Computed values

Q: What does PBEsol give for a 2D slab of MnI<sub>2</sub> (remark: doubtful)?
A: The electron effective mass is 0.93 m₀.

Q: What does PET-MAD-S 1.6+D3(BJ) (machine-learned potential) give for W2MoS6 [P3m1] (-1.5% biaxial strain in the (0001) plane)?
A: The atomic volume is 17 Å3/atom.

Task: estimate the MACE-MPA-0+D3(BJ) (machine-learned potential) result for orthorhombic Li<sub>4</sub>TeSeO<sub>8</sub> [Amm2, orthorhombic] (+3% biaxial strain in the (001) plane).
Answer: atomic volume 12 Å3/atom

Q: What does PBE give for monoclinic RuSrO<sub>3</sub> [C2/m, monoclinic] (-2% biaxial strain in the (100) plane)?
A: The largest Ru–ligand distance in the first coordination shell is 2.034 Å and the strain along the (100) plane normal is 3.340 %.

Q: What does PET-OMAD-S (machine-learned potential) give for trigonal SnSi<sub>2</sub>C<sub>3</sub> [P3m1, trigonal] (-3% biaxial strain in the (0001) plane, other dimensions held) (remark: without LO-TO splitting)?
A: The highest phonon wavenumber at q = 0 (without LO–TO splitting) is 931 cm⁻¹.

Task: estimate the PBE result for tetragonal LaH<sub>2</sub>F [P4/mmm, tetragonal].
Answer: ΔE<sub>f</sub> -1.5 eV atom⁻¹

Task: estimate the optB88-vdW result for hexagonal ordered W<sub>0.5</sub>Mo<sub>0.5</sub>SeTe [P-6m2, hexagonal].
Answer: atomic volume 24 Å3/atom

Q: What does r2SCAN give for rhombohedral Al<sub>2</sub>Ta<sub>5</sub>C<sub>3</sub> [R-3m, rhombohedral] (at 8 GPa)?
A: The atomic volume is 13 Å3/atom.

Task: estimate the SCAN result for orthorhombic ordered Zr<sub>0.75</sub>Ti<sub>0.25</sub>O<sub>2</sub> [Pmm2, orthorhombic].
Answer: theoretical direct band gap 3.168 eV

Task: estimate the r2SCAN result for monoclinic AlGa<sub>2</sub>Sc<sub>3</sub>N<sub>6</sub> [Cm, monoclinic] (+0.8% biaxial strain in the (100) plane).
Answer: m<sub>h</sub>* (harmonic average over directions) 0.845 m₀

Task: estimate the rev-vdW-DF2 result for orthorhombic Ca<sub>2</sub>Sr<sub>2</sub>As<sub>2</sub>O [Cmm2, orthorhombic] (-1% biaxial strain in the (100) plane).
Answer: m<sub>h</sub>* (harmonic average over directions) 0.476 m₀

Task: estimate the HSE06@PBE result for rhombohedral ordered Ga<sub>0.5</sub>Al<sub>0.5</sub>As<sub>0.5</sub>Sb<sub>0.5</sub> [R3m, rhombohedral] (+1.6% biaxial strain in the (0001) plane).
Answer: theoretical band gap 0.7 eV

Q: What does PBE give for Cd4Te3Se [P-43m]?
A: The ΔE<sub>f</sub> is -0.5 eV atom⁻¹.

Task: estimate the r2SCAN result for SnZr2O6 [C2] (remark: doubtful: it includes the strain energy of another functional's geometry).
Answer: ΔE<sub>f</sub> -2.8 eV atom⁻¹

Q: What does PBE give for Ba2SrTi3O9 [Amm2] (-0.75% uniaxial strain along [100])?
A: The atomic volume is 13 Å3/atom.

Task: estimate the PBE+SOC result for cubic CdRbF<sub>3</sub> (+1.5% shear strain between [001] and [110]).
Answer: theoretical direct band gap 4.325 eV